Calculated properties

According to rev-vdW-DF2//r2SCAN+rVV10, the reaction O-WCl4* + BH3 → O-WHCl3* + BH2Cl (ligand swap with a co-reactant; following O-H* + WCl5 → O-WCl4* + HCl; the grafted W is bonded to one O and one OH of the surface) on SiO2(101) surface (α-cristobalite) bearing 4.9 OH/nm² as single silanols (A = 1.63 nm² per surface cell) (remark: not checked against measurements) has a binding energy before reaction (negative if bound) of -0.94 eV, an energy change on going from the separated reactants to the separated products of 0.09 eV, a ΔE_rxn from the separated reactants to the separated products, at the most favourable site found of 0.06 eV, a product-complex energy relative to the separated reactants (products adsorbed, not yet desorbed) of -0.65 eV and a desorption energy of the volatile product of 0.74 eV.
According to RPBE//r2SCAN+rVV10, the etch step (*Si)3Si• + C2F6(g) → (*Si)3SiF + CF3(CF2)(g) (the dangling bond taking F from C2F6) on Si(111) surface with each topmost Si atom bonded to one H atom (simulation cell of 1.15 nm²) (remark: not checked against measurements) has a binding energy of the reactant to the surface (negative if bound) of 0.04 eV, a ΣE(isolated products) − ΣE(isolated reactants) of -0.50 eV, an adsorbed product complex energy with respect to the isolated reactants of -0.41 eV and an E_des of the gaseous product of -0.08 eV.